First-principles data

Q: What does r²SCAN+rVV10 give for cubic SrAu₂Bi in No. 225?
A: The 5d orbital population per Au atom (occupied states) is 9.8, the occupied Au 5d band centre relative to EF is -4.29 eV, the 6s orbital population per Bi atom (occupied states) is 1.9, the occupied Bi 6s band centre relative to EF is -11.15 eV, the 6p orbital population per Bi atom (occupied states) is 3.8 and the occupied Bi 6p band centre relative to EF is -3.04 eV.

Q: What does r²SCAN give for rhombohedral YMg₂Ag₂Sn₂ in No. 166?
A: The 4d orbital population per Y atom (occupied states) is 2.2, the occupied Y 4d band centre relative to EF is -2.27 eV, the 4d orbital population per Ag atom (occupied states) is 9.8, the occupied Ag 4d band centre relative to EF is -5.60 eV, the 5s orbital population per Sn atom (occupied states) is 1.5 and the occupied Sn 5s band centre relative to EF is -7.82 eV.

Q: What does r²SCAN+rVV10 give for orthorhombic Ba₂ScSnTe₅ in No. 36?
A: The 5p orbital population per Ba atom (occupied states) is 6.0, the occupied Ba 5p band centre relative to EF is -13.82 eV, the 3d orbital population per Sc atom (occupied states) is 1.6, the occupied Sc 3d band centre relative to EF is -2.56 eV, the 5s orbital population per Sn atom (occupied states) is 1.7 and the occupied Sn 5s band centre relative to EF is -7.10 eV.

Task: estimate the r²SCAN result for rhombohedral CaNi₁₂B₆ in No. 166.
Answer: 3d orbital population per Ni atom (occupied states) 8.8, occupied Ni 3d band centre relative to EF -2.44 eV, 2p orbital population per B atom (occupied states) 2.8 and occupied B 2p band centre relative to EF -4.61 eV

Q: What does r²SCAN give for tetragonal ZrTi₂AuC in No. 123?
A: The 2p orbital population per C atom (occupied states) is 3.4 and the occupied C 2p band centre relative to EF is -3.54 eV.

Q: What does r²SCAN give for cubic ZrFe₄Sb in No. 216?
A: The 5p orbital population per Sb atom (occupied states) is 3.7 and the occupied Sb 5p band centre relative to EF is -4.51 eV.

Q: What does r²SCAN+rVV10 give for monoclinic LaYS₃ (lanthanum yttrium sulfide) in No. 11?
A: The 5d orbital population per La atom (occupied states) is 1.7, the 4f orbital population per La atom (occupied states) is 0.2, the occupied La 4f band centre relative to the VBM is -1.58 eV, the 4d orbital population per Y atom (occupied states) is 1.7, the 3p orbital population per S atom (occupied states) is 4.7 and the occupied S 3p band centre relative to the VBM is -2.10 eV.

Task: estimate the r²SCAN result for tetragonal Ca₂MgNi₃As₄ in No. 115.
Answer: 3d orbital population per Ni atom (occupied states) 8.9, occupied Ni 3d band centre relative to EF -1.98 eV, 4s orbital population per As atom (occupied states) 1.7, occupied As 4s band centre relative to EF -11.56 eV, 4p orbital population per As atom (occupied states) 4.2 and occupied As 4p band centre relative to EF -3.80 eV

Task: estimate the r²SCAN result for tetragonal Sc₃Cu₂Cd in No. 123.
Answer: 3d orbital population per Sc atom (occupied states) 2.0, occupied Sc 3d band centre relative to EF -1.76 eV, 3d orbital population per Cu atom (occupied states) 9.7, occupied Cu 3d band centre relative to EF -3.38 eV, 4d orbital population per Cd atom (occupied states) 9.9 and occupied Cd 4d band centre relative to EF -8.98 eV

Task: estimate the r²SCAN result for hexagonal Mn₂Ni₃Si in No. 194.
Answer: 3d orbital population per Mn atom (occupied states) 5.5, occupied Mn 3d band centre relative to EF -3.11 eV, 3d orbital population per Ni atom (occupied states) 8.9, occupied Ni 3d band centre relative to EF -2.21 eV, 3p orbital population per Si atom (occupied states) 3.3 and occupied Si 3p band centre relative to EF -4.57 eV

Task: estimate the r²SCAN result for tetragonal Ca₂Cu₄SnAs₃ in No. 115.
Answer: 4s orbital population per As atom (occupied states) 1.7, occupied As 4s band centre relative to EF -11.41 eV, 4p orbital population per As atom (occupied states) 4.3 and occupied As 4p band centre relative to EF -3.59 eV

Task: estimate the r²SCAN result for orthorhombic YCoZn in No. 38.
Answer: 4d orbital population per Y atom (occupied states) 2.5, occupied Y 4d band centre relative to EF -2.04 eV, 3d orbital population per Co atom (occupied states) 7.9, occupied Co 3d band centre relative to EF -1.99 eV, 3d orbital population per Zn atom (occupied states) 9.9 and occupied Zn 3d band centre relative to EF -7.18 eV

Task: estimate the r²SCAN result for orthorhombic Ag₃SiS₄ in No. 31.
Answer: 4d orbital population per Ag atom (occupied states) 9.8, occupied Ag 4d band centre relative to EF -3.23 eV, 3p orbital population per Si atom (occupied states) 2.2, 3p orbital population per S atom (occupied states) 4.8 and occupied S 3p band centre relative to EF -3.00 eV

Task: estimate the r²SCAN result for monoclinic MnNiSi₂ in No. 4.
Answer: 3d orbital population per Mn atom (occupied states) 6.1, occupied Mn 3d band centre relative to EF -2.21 eV, 3d orbital population per Ni atom (occupied states) 8.9, occupied Ni 3d band centre relative to EF -2.90 eV, 3p orbital population per Si atom (occupied states) 2.9 and occupied Si 3p band centre relative to EF -5.16 eV

Task: estimate the r²SCAN result for Sc3Rh2Ga in P4/mmm.
Answer: 4p orbital population per Ga atom (occupied states) 2.5 and occupied Ga 4p band centre relative to EF -2.57 eV

Q: What does r²SCAN+rVV10 give for triclinic C₂H₅KN₃O₄PS in No. 2?
A: The 3p orbital population per K atom (occupied states) is 6.0, the occupied K 3p band centre relative to the VBM is -11.70 eV, the 2p orbital population per C atom (occupied states) is 1.7, the occupied C 2p band centre relative to the VBM is -6.92 eV, the 3p orbital population per P atom (occupied states) is 1.6 and the occupied P 3p band centre relative to the VBM is -6.24 eV.

Q: What does r²SCAN give for MgPt7Bi2P2 in I4/mmm?
A: The 3p orbital population per P atom (occupied states) is 3.5 and the occupied P 3p band centre relative to EF is -4.92 eV.

Q: What does r²SCAN give for cubic Ca₆RuO₈ in No. 225?
A: The 4d orbital population per Ru atom (occupied states) is 6.0, the occupied Ru 4d band centre relative to the VBM is -3.90 eV, the 2p orbital population per O atom (occupied states) is 5.3 and the occupied O 2p band centre relative to the VBM is -3.67 eV.

Q: What does r²SCAN give for cubic Mg₃Pt₂Al in No. 227?
A: The 5d orbital population per Pt atom (occupied states) is 9.3, the occupied Pt 5d band centre relative to EF is -3.70 eV, the 3p orbital population per Al atom (occupied states) is 2.7 and the occupied Al 3p band centre relative to EF is -4.07 eV.

Q: What does r²SCAN+rVV10 give for orthorhombic C₁₀H₁₀Cl₅FeN₂ in No. 40?
A: The 2p orbital population per N atom (occupied states) is 3.2, the occupied N 2p band centre relative to the VBM is -6.96 eV, the 1s orbital population per H atom (occupied states) is 0.6, the occupied H 1s band centre relative to the VBM is -6.46 eV, the 3d orbital population per Fe atom (occupied states) is 5.9 and the occupied Fe 3d band centre relative to the VBM is -3.98 eV.

Task: estimate the r²SCAN+rVV10 result for orthorhombic GeNF in No. 36.
Answer: 4s orbital population per Ge atom (occupied states) 0.8, occupied Ge 4s band centre relative to the VBM -10.01 eV, 4p orbital population per Ge atom (occupied states) 1.1, occupied Ge 4p band centre relative to the VBM -4.55 eV, 2p orbital population per N atom (occupied states) 4.4 and occupied N 2p band centre relative to the VBM -3.05 eV

Q: What does r²SCAN give for monoclinic YCuS₂ in No. 14?
A: The 4d orbital population per Y atom (occupied states) is 1.8, the 3d orbital population per Cu atom (occupied states) is 9.7, the occupied Cu 3d band centre relative to the VBM is -2.12 eV, the 3p orbital population per S atom (occupied states) is 4.8 and the occupied S 3p band centre relative to the VBM is -3.38 eV.

Task: estimate the r²SCAN+U result for monoclinic In₂CrF₈ in No. 12.
Answer: 5s orbital population per In atom (occupied states) 0.4, occupied In 5s band centre relative to the VBM -8.96 eV, 5p orbital population per In atom (occupied states) 0.5, occupied In 5p band centre relative to the VBM -7.31 eV, 3d orbital population per Cr atom (occupied states) 4.3 and occupied Cr 3d band centre relative to the VBM -1.68 eV

Q: What does r²SCAN give for tetragonal Pd₁₂Bi₃Te in No. 123?
A: The 5s orbital population per Te atom (occupied states) is 1.8, the occupied Te 5s band centre relative to EF is -12.25 eV, the 5p orbital population per Te atom (occupied states) is 4.0 and the occupied Te 5p band centre relative to EF is -4.72 eV.